| Compound | Space group | System | Theory | Remark | Q_Bader(Re), q = +4 [e] | Q_Bader(Re), q = -2 [e] |
|---|---|---|---|---|---|---|
| As2Se3 | C2/m, No. 12 | Re_As defect, on the 4i site with 6 Se neighbours at a mean 2.68 Å | r2SCAN+rVV10 | this charge state isn't settled | 1.09 | 0.73 |